BaTiTeO6 (space group P-31c) by r²SCAN -> V/N 15.1 Å^3/atom